Computed values

rock-salt CaO, point defect V_{O}^0 by r2SCAN -> change of the net moment by a vacancy 0.00 μB
SrAuGa (space group P2_13) by r2SCAN+rVV10 -> bulk modulus 59 GPa